Calculations on CuPt-ordered GaInP2 with r2SCAN meta-GGA yield a G of 43 GPa and a Young's modulus of 108 GPa.
With r2SCAN meta-GGA, we obtain for Fe3Ga2 [C2/m] an energy advantage of parallel spin alignment over the best alternative arrangement of 70 meV per magnetic atom.
Calculations on scheelite-type Mo2BiNaO8 [I-4, tetragonal] with r2SCAN+rVV10 yield a net spin moment of 0.0 μ_B/atom.
With r2SCAN meta-GGA, we obtain for a (101)-oriented orthorhombic V11Hf9Si10 surface [Pmm2, orthorhombic] a γ_surf of 2.7 J/m².